{"compound": "amorphous InGaZnO4 quenched at 3 K/ps", "system": "Ga atom (bonded to 4 O; 3.41 Å from the defect) at an O vacancy holding one H (charge -1; as H on metal; the missing O was bonded to 2 In and 1 Ga; nearest metals Ga at 1.5 Å, In at 1.8 Å, In at 2.3 Å, Zn at 3.1 Å and Zn at 3.2 Å)", "method": "r2SCAN", "remark": "such values missed their lab check; a learned potential made the glass; it may ionize in a larger cell; metals trap two of the electrons, and in HSE06 such forms are almost never as stable as charge +1", "⁷¹Ga quadrupole coupling C_Q (eQV_zz/h) [MHz]": -16.9, "ηQ": 0.84}